{"compound": "Mn3Co2PtNi2", "space_group": "Fmmm", "method": "LDA", "remark": "doubtful: the run may have ended in a false, metastable or unconverged electronic or spin state", "DOS within ~0.2 eV of EF [states/eV per atom]": 1.453, "spin polarization near the Fermi level [%]": 42.02, "maximum local spin moment [Bohr magnetons]": 2.249}
{"compound": "Pt2SrSbGe", "space_group": "P4/nmm", "method": "HLE17", "DOS within ~0.2 eV of EF [states/eV per atom]": 0.469}
{"compound": "RhCoF6", "space_group": "R-3", "method": "optPBE-vdW", "DOS within ~0.2 eV of EF [states/eV per atom]": 0.703, "spin polarization near the Fermi level [%]": -74.79, "maximum local spin moment [Bohr magnetons]": 2.866}
{"compound": "Co5FeGe2", "space_group": "I4/mmm", "method": "WC", "DOS within ~0.2 eV of EF [states/eV per atom]": 1.075, "spin polarization near the Fermi level [%]": -55.38, "maximum local spin moment [Bohr magnetons]": 2.734}